- Mg/Hf co-doped rocksalt Al0.75Sc0.25N with 4.17% Mg and 4.17% Hf on the cation sites, stress-free, one quasi-random Al32Sc12Hf2Mg2N48 cell: HSE06 on r2SCAN+rVV10 geometries (remark: not checked against measurements) valence band top measured from that of the wurtzite phase, using anion alignment 0.94 eV, conduction band minimum relative to that of the wurtzite phase, anion-aligned -0.66 eV
- a shorted capacitor of polar (Pca21) ZrO2 (111) between Ru(0001) electrodes, 6 cation planes thick, hcp Ru strained to fit the film, abrupt single-domain model, polarization counted from cubic fluorite, with 1/2 N added for each outermost cation at its top interface: TASK on r2SCAN+rVV10 geometries (remark: not checked against measurements; such voltages were far off in lab checks, mostly with the wrong sign) (φn^top − φn^bottom)/e at zero displacement field 0.20 V
- beta-SiC, native Si interstitial (Si(i)), 3C polytype, charge +2, spin 1, about C3v symmetry, nucleus: C with 4 Si at 1.87 to 1.91 Å, 4.73 Å from the atom with the most spin, mean of 3 alike: HSE06 (remark: the ground state is unsure; the cell is far too small for this state) isotropic ¹³C hyperfine coupling constant 10.2 MHz, dipolar ¹³C hyperfine coupling constant T (A∥ = a_iso + 2T) 0.04 MHz, net spin within the atom's Voronoi cell 0.006 electrons, s contribution to the site's PAW-sphere spin magnetisation 0.003 electrons, integrated p spin density inside the atomic PAW sphere -0.002 electrons
- migration of Ti along a Σ3 [1-10](112) symmetric tilt grain boundary in fcc-Cu: r2SCAN (remark: this method missed its lab check) diffusion barrier of the Ti_CuV_Cu pair along [1-10] 0.61 eV, diffusion barrier of the Ti_CuV_Cu pair along [11-1] 1.03 eV, Em of the Ti interstitial/interstitialcy along [1-10] 0.70 eV, Em of the Ti interstitial/interstitialcy along [11-1] 0.96 eV
- β-Ga2O3 (space group C2/m), C on O's site next to Mg on Ga's site, charge 0, spin 1/2, on the O site with 3 Ga at a mean 1.91 Å and the Ga site with 6 O at a mean 2.00 Å, about C1 symmetry, nucleus: O with 3 Ga at 1.84 to 1.91 Å, 2.94 Å from the atom with the most spin: r2SCAN on HSE06 geometries (remark: in a test radical the isotropic part was over 25% off the all-electron value) ¹⁷O isotropic hyperfine coupling constant -22.0 MHz, uniaxial hyperfine constant b of the oxygen-17 nucleus (A∥ = a + 2b) -4.60 MHz
- amorphous In-Ga-Zn oxide (In:Ga:Zn = 1:1:2), O atom (bonded to 1 Ga and 3 Zn at 1.85 to 2.34 Å), defect-free, quenched sample 7: LAK on r2SCAN geometries (remark: such values missed their lab check; a learned potential made the glass) oxygen-17 quadrupolar coupling C_Q 2.99 MHz
- amorphous indium gallium zinc oxide with an atomic ratio of In:Ga:Zn = 1:3:2, O atom (bonded to 1 In, 1 Ga and 1 Zn at 1.86 to 2.08 Å), defect-free, quenched sample 6: LAK on r2SCAN geometries (remark: such values missed their lab check; a learned potential made the glass) oxygen-17 quadrupolar coupling C_Q 6.16 MHz
- vacancy-compensated Nd-doped Pca2₁ HfO2, Nd on 6.25% of cation sites and vacancies on 1.56% of O sites, clamped to the polar phase's (111) plane at -2% biaxial strain, in its own lowest orientation, one quasi-random Hf30Nd2O63 cell: HSE06 on r2SCAN+rVV10 geometries (remark: not checked against measurements) energy relative to the polar o-phase (Pca2_1) film -1.1 meV per formula unit